HfTi₃ (space group P-6m2, hexagonal), on the lattice of HfZr3
functional: PBEsol
mean distance to the nearest neighbour: 3.085 Å
mean distance from the Ti site to its 12 nearest neighbours: 3.145 Å